Computed values

Task: estimate the r2SCAN with a full core hole result for an O atom (neighbours Ga at 1.87 Å (which has 4 O), In at 2.06 Å (7 O), In at 2.18 Å (6 O); 3.84 Å from the defect) at an O vacancy (charge 0; the missing O was bonded to 1 In and 2 Ga; nearest metals Ga at 1.5 Å, In at 1.5 Å, Ga at 2.5 Å, Ga at 3.3 Å and In at 3.4 Å) in indium gallium oxide (amorphous, 1 In per 2 Ga) (remark: such values missed their lab check; a learned potential made the glass).
Answer: change in oxygen K-edge X-ray absorption onset energy from that of the same atom without the defect -0.26 eV and centre-of-gravity shift of the O K-edge absorption spectrum with respect to the same atom in the defect-free cell -0.05 eV

Task: estimate the r2SCAN with a full core hole result for an O atom (neighbours Zn at 2.13 Å (which has 4 O), In at 2.16 Å (5 O), In at 2.16 Å (4 O), In at 2.28 Å (5 O); 2.83 Å from the defect) at an O vacancy (charge +2; the missing O was bonded to 3 In; nearest metals In at 2.2 Å, In at 2.3 Å, In at 2.4 Å, Zn at 2.8 Å and Ga at 3.4 Å) in amorphous InGaZnO4 quenched at 3 K/ps (remark: such values missed their lab check; a learned potential made the glass; includes a lasting rearrangement of the glass).
Answer: change in oxygen K-edge X-ray absorption onset energy from that of the same atom without the defect -0.18 eV and centre-of-gravity shift of the O K-edge absorption spectrum with respect to the same atom in the defect-free cell -0.18 eV